DFT results

[r²SCAN+rVV10] Ba2ZrTiO6 in Amm2, +2% biaxial strain in the (100) plane: energy relative to the unstrained cell = 8.119 meV/atom, mean in-plane stress, positive in tension = 4.391 GPa
[MACE-MPA-0 (machine-learned potential)] orthorhombic HfNbTi2O8 in Pmmm, (100)-plane biaxial strain: +2%, cell clamped out of plane: energy relative to the unstrained cell = 11.08 meV/atom, mean in-plane stress, positive in tension = 7.237 GPa
[MACE-MPA-0 (machine-learned potential)] orthorhombic ReMoO6 in Pmm2, ε_[010] = -3%, uniaxial: energy relative to the unstrained cell = 14.89 meV/atom, uniaxial stress, positive in tension = -10.45 GPa
[CHGNet 0.3.0 (machine-learned potential)] monoclinic WTi3O8 in C2/m, (010)-plane biaxial strain: +2.25%, cell clamped out of plane: energy relative to the unstrained cell = 11.01 meV/atom, mean in-plane stress, positive in tension = 6.747 GPa
[DFT-r2SCAN] w-AlN, biaxial ε∥ = +1.2%, (0001) plane: energy relative to the unstrained cell = 4.443 meV/atom, mean in-plane stress, positive in tension = 5.586 GPa
[PET-OMat-S (machine-learned potential)] tetragonal Mo3P in I-42m, biaxial ε∥ = -3.6%, (001) plane: energy relative to the unstrained cell = 45.14 meV/atom, mean in-plane stress, positive in tension = -14.10 GPa
[SevenNet-l3i5 (machine-learned potential)] rhombohedral WCo2Ni2Si7 in R3m, (0001)-plane biaxial strain: +1%, cell clamped out of plane: energy relative to the unstrained cell = 2.872 meV/atom, mean in-plane stress, positive in tension = 3.356 GPa
[MEAM (force field)] orthorhombic Co2Pd in Immm, biaxial ε∥ = +1.5%, (001) plane: energy relative to the unstrained cell = 7.126 meV/atom, mean in-plane stress, positive in tension = 6.044 GPa
[MACE-MPA-0 (machine-learned potential)] Pb2SnSeTe2 in Cm, -2.25% biaxial strain in the (100) plane, other dimensions held: energy relative to the unstrained cell = 8.765 meV/atom, mean in-plane stress, positive in tension = -1.991 GPa
[PBE+D3(BJ)] trigonal MoSTe in P-3m1, biaxial ε∥ = +0.8%, (0001) plane: energy relative to the unstrained cell = 1.540 meV/atom, mean in-plane stress, positive in tension = 1.628 GPa
[PET-MAD-S 1.6 (machine-learned potential)] hexagonal Ru3Pt in P-6m2, (0001)-plane biaxial strain: -1.5%, cell clamped out of plane: energy relative to the unstrained cell = 13.06 meV/atom, mean in-plane stress, positive in tension = -10.43 GPa
[DFT-PBE] monoclinic KAu3S2 in C2/m, ε_[001] = +2.25%, uniaxial: energy relative to the unstrained cell = 0.375 meV/atom, uniaxial stress, positive in tension = 0.225 GPa